First-principles data

Co$_2$PtPd (Pmmm, no. 47), +1.5% equibiaxial strain in (001); DFT (PBEsol); atomic volume: 13.1 Å^3/atom